{"compound": "tetragonal SnF4(001)/cubic CaS(100) interface", "method": "r2SCAN+rVV10", "work of separation [J/m²]": 0.584, "shortest distance across [Å]": 2.34, "interface dipole [eV]": 1.96}
{"compound": "rhombohedral LiRhO2(0001)/cubic BeSe(110) interface", "method": "r2SCAN+rVV10", "work of separation [J/m²]": 0.415, "shortest distance across [Å]": 2.57, "interface dipole [eV]": -0.762}
{"compound": "rhombohedral RbPrSe2(0001)/hexagonal BN(0001) interface", "method": "r2SCAN+rVV10", "work of separation [J/m²]": 0.176, "shortest distance across [Å]": 3.36, "interface dipole [eV]": -0.0232}
{"compound": "rhombohedral Ni3Se2(10-11)/cubic Cu(111) interface, coincidence cell 4", "method": "r2SCAN+rVV10", "work of separation [J/m²]": 1.74, "shortest distance across [Å]": 2.35, "contact potential [eV]": -0.261}
{"compound": "Fm-3m HoTe(100) on Im-3m W(110)", "method": "r2SCAN+rVV10", "work of separation [J/m²]": 2.41, "shortest distance across [Å]": 2.73, "contact potential [eV]": -1.73}
{"compound": "hexagonal TaB2(10-11)/orthorhombic RuAl2(111) interface", "method": "r2SCAN+rVV10", "remark": "this method failed a lab check: work of separation", "work of separation [J/m²]": 2.53}
{"compound": "cubic Pd(111)/rhombohedral SrZrN2(10-14) interface", "method": "r2SCAN+rVV10", "remark": "this method failed a lab check: work of separation", "work of separation [J/m²]": 1.95}
{"compound": "rhombohedral Bi(01-15)/tetragonal Ba2ZrS4(101) interface", "method": "r2SCAN+rVV10", "remark": "this method failed a lab check: work of separation", "work of separation [J/m²]": 0.448}